Mo<sub>3</sub>Ta (space group Pm-3n), (211) face
functional: DFT (r2SCAN)
work function φ: 4.24 eV

hcp Gd
functional: DFT (r2SCAN)
K<sub>0</sub>: 38 GPa
experiment: bulk modulus 37.9 GPa (α, 298 K)

Ho2O2(SO4) (space group C2/c)
functional: DFT (r2SCAN)
remark: 4f moments left out
net magnetic moment μ: 0.00 μB per atom

ZrAuIn (space group F-43m)
functional: DFT (r2SCAN)
lattice contribution to the thermal conductivity along a at 300 K (Boltzmann transport, r2SCAN functional): 12.79 W/m·K
BTE-calculated b-direction phonon thermal conductivity κ<sub>ph</sub> at 300 K in r2SCAN: 12.79 W/m·K
c-axis lattice thermal conductivity at 300 K from the Boltzmann transport equation with r2SCAN: 12.79 W/m·K
phonon mean free path at 50% cumulative lattice thermal conductivity at 300 K (BTE, r2SCAN): 72.9 nm
r2SCAN-BTE orientationally averaged lattice thermal conductivity at 300 K in the isotopically pure limit: 12.90 W/m·K
proportion of heat-carrying phonon scattering due to four-phonon interactions in an r2SCAN BTE calculation at 300 K: 5.6 %